Simulation summary

Q: What does DFT-r2SCAN give for triclinic AuY3O6 (P-1)?
A: The energy separation ΔE to the next valence band is 0.24 eV.

Q: What does r²SCAN+rVV10 give for monoclinic ErSm2Rb3Te6 (C2/m)?
A: The energy separation ΔE to the next valence band is 0.00 eV.

Task: estimate the r²SCAN+rVV10 result for orthorhombic NO2SbF6 (Cmmm).
Answer: energy separation ΔE to the next valence band 0.00 eV

Q: What does DFT-r2SCAN give for hexagonal LuBaSi4N7 (P6_3mc)?
A: The energy separation ΔE to the next valence band is 0.31 eV.

Task: estimate the DFT-r2SCAN result for y-Y2Si2O7.
Answer: energy separation ΔE to the next valence band 0.06 eV

Q: What does r²SCAN+rVV10 give for hexagonal CeSrAs2 (P6_3/mmc)?
A: The energy separation ΔE to the next valence band is 0.11 eV.

Q: What does DFT-r2SCAN give for monoclinic HfMgY2O6 (P2_1/c)?
A: The energy separation ΔE to the next valence band is 0.05 eV.

Q: What does r²SCAN+rVV10 give for monoclinic C10H10CdCl4N2 (C2/c)?
A: The energy separation ΔE to the next valence band is 0.00 eV.